Si0.5Ge0.5(100) (2×1) reconstruction with one F on each atom of the dimers, etch step (*Ge)2(*SiF)GeF + HF(g) → (*Ge)2GeF2 + *SiHF (HF breaking the Ge-Si dimer bond), 1.22 nm² cell; RPBE//r2SCAN+rVV10 (remark: not checked against measurements; one random arrangement of the alloy); pre-reaction adsorption energy, negative for a bound state: -0.01 eV; reaction energy referenced to the separated reactants: -0.21 eV
In2O3 (Ia-3) doped on In sites at an atomic ratio Ta/(Ta + In) = 6.25% (1.9×10²¹ cm⁻³), periodic array of neutral dopants, site beside 6 O, at the undoped r2SCAN lattice, site symmetry 2, no spin-orbit coupling; HSE06 on r2SCAN geometries (remark: this method missed its lab check; another form is close in energy, and other methods may prefer it; the band is ill-defined at some k-points; the mass is rough, as the band is strongly mixed); electron Drude effective mass: 0.847 m0; unscreened plasma energy ħω_p: 2.49 eV
amorphous indium gallium zinc oxide with an atomic ratio of In:Ga:Zn = 3:1:2, In atom (bonded to 5 O; 2.66 Å from the defect) at interstitial H (charge +1; as a hydroxyl; nearest metals Zn at 2.4 Å, In at 2.7 Å, In at 2.7 Å, In at 2.7 Å and Ga at 3.4 Å); HSE06 on r2SCAN geometries (remark: such values missed their lab check, which had only other elements; a learned potential made the glass); C_Q (e²qQ/h) of ¹¹⁵In: -80 MHz
SiH2N(CH3)2* → SiHN(CH3)2* + H* step on the Si-terminated IrSi(011) slab (axes b < a < c); optB88-vdW//rev-vdW-DF2 (remark: the same calculation in rev-vdW-DF2 missed its lab check); activation energy (E_a) relative to the adsorbed reactant state: 0.46 eV
polar o-phase (Pca21) Hf0.5Zr0.5O2 (001) film with 6 layers of metal ions and vacuum on both sides, polar axis c, Hf and Zr in alternate planes, in-plane lattice relaxed, with areas as cut, with 1 × (OH⁻ added on the positive face and H⁺ added on the negative face) per 26 Å² cell; r2SCAN+rVV10 (remark: not checked against measurements); mean d(M–O_2c) at the P⁻ surface: 2.00 angstrom; average net Bader charge of O with 2 cation neighbors at the P− surface: -1.24 e; mean d(M–O_3c) at the P⁻ surface: 2.16 angstrom; average net Bader charge of O with 3 cation neighbors at the P− surface: -1.35 e; average M–(μ_2-OH) bond length at the P− surface: 2.19 angstrom; mean net charge from Bader analysis of OH with 2 cation neighbours on the polarisation's negative face: -0.68 e
Si(100)-(2×1) with two H per dimer, one on each dimer atom, reaction GeCl4 → GeCl3* + Cl*, 1.18 nm² cell; rev-vdW-DF2//r2SCAN+rVV10 (remark: not checked against measurements); reaction energy from the separated reactants to the adsorbed products: -0.90 eV
reaction Ru(EtCp)(dmpd)* + O* → Ru(CH3C(CH2)CHC(CH2)CH2)(EtCp)* + OH* on Ru(10-15), dmpd: 2,4-dimethylpentadienyl; rev-vdW-DF2 (remark: the barrier may be too low, as DFT didn't follow the whole path; the barrier may be far too high, as the path may not begin at the reactant's lowest pose); breaking C-H bond distance at the TS: 1.59 angstrom; forming H-O bond distance at the TS: 1.10 angstrom; magnitude of the TS imaginary frequency with the slab atoms held fixed: 613 cm^-1; net adsorbate charge at the transition state from Bader analysis: -1.57 e; ZPE correction to the forward barrier: -0.26 eV
vanadium nitride (P-6m2), hydrogen trapped by the vanadium vacancy, H next to 1 N; r2SCAN meta-GGA (remark: not checked against measurements); E_b of interstitial H to the vacancy (no ZPE, E_b > 0 for attraction): 0.52 eV; interstitial H–vacancy binding energy including zero-point energy (positive = attractive): 0.53 eV